DFT results

| Compound | Symmetry | System | Functional | Work function [eV] |
|---|---|---|---|---|
| (110)-oriented CaCl2-type platinum(IV) oxide surface | - | - | r²SCAN | 7.0 |
| (111)-oriented HfPd surface | Cmcm | - | r²SCAN | 4.1 |
| MgRhSn2 | P21/c | (10-1) surface | r²SCAN | 4.1 |
| (010)-oriented Y4Pt9Al24 surface | C2/m | - | r²SCAN | 4.3 |
| (010)-oriented RhNbO4 surface | Cmmm | - | r²SCAN | 5.5 |
| (001)-oriented Ba3CaMg2Sn3 surface | P4/nmm | - | r²SCAN | 2.0 |
| Hf3V2Si3 | P63/mcm | (11-22) surface | r²SCAN | 4.0 |
| (001)-oriented Li4RhH4 surface | I4/m | - | r²SCAN | 3.0 |